Simulation summary

At the r2SCAN+rVV10 level, one Zr atom on free-standing monolayer 1T-TiS2 with one S vacancy in the upper face (where it lands from below) (remark: the spin state depends on the k-mesh; the atom pulls one of the sheet's from its place) shows a Hirshfeld-partitioned spin magnetization on Zr of 0.67 Bohr magnetons and a total spin moment M_tot of 0.61 Bohr magnetons.